Computed values

| formula | system | method | calculated band gap [eV] |
|---|---|---|---|
| monoclinic InNbO4 | -2% biaxial strain in the (001) plane | r2SCAN | 3.85 |